Computed values

| crystal | symmetry | theory | NAC-corrected ω_max at Γ [cm-1] |
|---|---|---|---|
| TiS3 | #11 | revPBE | 551 |